Computed values

Within HSE06+D3, BSe (Fmm2, no. 42) (remark: doubtful) is found to have a mean electron effective mass of 0.36 m_e.
BiSbO4 (I4_1/a, no. 88) was studied in HSEsol+SOC, where its mean electron effective mass equals 0.66 m_e.
Sr2CdPAs (Cmc2_1, no. 36) was studied in PBEsol, where its mean electron effective mass equals 0.12 m_e.
SrYCuSe3 (P2_1/m, no. 11) was studied in PBEsol, where its mean electron effective mass equals 0.45 m_e.
A sheet of AuGaTe2 (Ibam) (2 layers) was studied in rev-vdW-DF2, where its mean electron effective mass equals 0.13 m_e.
Within rVV10, FeC6Sn2N6 (P-3, no. 147) is found to have a mean electron effective mass of 1.55 m_e.
Mg4CdGeS4Te2 (Cm, no. 8) was studied in r2SCAN, where its mean electron effective mass equals 0.33 m_e.
SrSbO2Cl (Cmcm, no. 63) was studied in vdW-DF2, where its mean electron effective mass equals 0.74 m_e.
Within GAM, Cd3Zn2Te4Se (Cm) is found to have a mean electron effective mass of 0.05 m_e.
Within PBEsol, BaPbZr2O6 (R3, no. 146) is found to have a mean electron effective mass of 1.02 m_e.
Ca4MgS5 (Immm, no. 71) was studied in PBEsol (remark: doubtful), where its mean electron effective mass equals 0.41 m_e.
MgAl2GeN4 (I-42m, no. 121) was studied in r2SCAN-L, where its mean electron effective mass equals 0.32 m_e.
Within r2SCAN, Na3LiTi4Ir4Sn4 (P-43m, no. 215) is found to have a mean electron effective mass of 0.74 m_e.
Within MS1, Be2HgZn3S6 (C2, no. 5) is found to have a mean electron effective mass of 0.29 m_e.
RbLi2YCl6 (R-3, no. 148) was studied in PBEsol (remark: doubtful), where its mean electron effective mass equals 2.00 m_e.
AgCdAlTe3 (Cm, no. 8) was studied in r2SCAN+D4, where its mean electron effective mass equals 0.13 m_e.
Within PBEsol, Ga3SiCPN2 (Pm) is found to have a mean electron effective mass of 0.25 m_e.
Within r2SCAN, In4Al2P2SbAs3 (Pm) is found to have a mean electron effective mass of 0.06 m_e.
Sr2AcYO4I2 (Amm2) was studied in revTPSS, where its mean electron effective mass equals 0.48 m_e.
A two-dimensional (2D) nanosheet of H3CdSI3 (P1, no. 1) (2 layers) was studied in LDA, where its mean electron effective mass equals 0.39 m_e.
Within HISS, a two-dimensional (2D) nanosheet of gamma-H4NI (2 layers) is found to have a mean electron effective mass of 0.40 m_e.
Pb2FeTaO6 (I4/m, no. 87) was studied in r2SCAN+rVV10 (remark: not the ground state; doubtful), where its mean electron effective mass equals 0.96 m_e.
Na4Y2ScInSe8 (C2/m, no. 12) was studied in LDA, where its mean electron effective mass equals 0.14 m_e.
InGa2AlS6 (C2/c, no. 15) was studied in r2SCAN, where its mean electron effective mass equals 0.20 m_e.